First-principles data

Calculations on Pd_{i} in hexagonal Hf (#194) with DFT-r2SCAN (remark: not checked against measurements) yield a solution energy (against bulk Pd) of 1.77 eV.
With RPBE on rescaled r2SCAN geometries, we obtain for B_{i} in cubic ZrN (#225) (kick-out geometry (lowest energy), B in the N site with the ejected N nearby, 1 N neighbours of B, host N moved off lattice positions, B source B2H6, by-product H2) (remark: not checked against measurements) a solution energy (without zero-point energy) of 3.54 eV and a solution energy (with zero-point energy from r2SCAN) of 3.24 eV.